Simulation summary

Within HSE06, CrB-type nickel monoboride is found to have a DOS within ~0.4 eV of EF of 0.200 states/eV per atom. Within SCAN, As3NPd2 (P21, #4) is found to have a DOS within ~0.4 eV of EF of 0.284 states/eV per atom. Within PBEsol, a neutral Ti-on-Ge antisite defect in Ge2SiTi6 (P31m, #157) (54-atom supercell) is found to have a DOS within ~0.4 eV of EF of 0.750 states/eV per atom. Ni2ScSi (P63/mmc, #194) was studied in AM05, where its DOS within ~0.4 eV of EF equals 0.528 states/eV per atom. Within HSE06, Au-site Cu in AuPdZr2 (P4/mmm, #123) (1 out of 8) is found to have a DOS within ~0.4 eV of EF of 0.839 states/eV per atom. Within LDA, AlRu4 (I4/m, #87) is found to have a DOS within ~0.4 eV of EF of 1.178 states/eV per atom. Within r2SCAN, N-site P (site 2 of 3) in CN5Nb6 (P-6m2, #187) (1 out of 20) is found to have a DOS within ~0.4 eV of EF of 0.287 states/eV per atom. Fe4Mn3 (R3m, #160) was studied in r2SCAN (remark: not the ground state; doubtful: the cells may be in different spin or electronic states, so their differences needn't come from the stated change), where its DOS within ~0.4 eV of EF equals 0.892 states/eV per atom, its spin polarization near EF equals -51.38 % and its maximum atom-resolved spin moment equals 3.540 μ_B. Ta-site Mo (site 1 of 3) in InTa5 (C2/m, #12) (1 out of 20) was studied in r2SCAN+SOC, where its DOS within ~0.4 eV of EF equals 0.819 states/eV per atom. Within vdW-DF2, Si-site Ga (site 5 of 5) in C8Si5W3 (Cm, #8) (1 out of 10) is found to have a DOS within ~0.4 eV of EF of 0.209 states/eV per atom. Experiment gives Co2MnSi (Fm-3m) an ordered moment of 3.57 μB (Heusler, for Mn). Within PBEsol, Heusler Co2MnSi is found to have a DOS within ~0.4 eV of EF of 0.381 states/eV per atom, a spin polarization near EF of 62.08 % and a maximum atom-resolved spin moment of 2.916 μ_B. Within SG4, Al2Cu4Ni (R3m, #160) is found to have a DOS within ~0.4 eV of EF of 0.422 states/eV per atom.